Calculated properties

compound & symmetry & functional & first-shell ⟨d⟩ at the N site [Å] \\
\hline
InGa2BPN3 & Cm & r²SCAN & 1.915 \\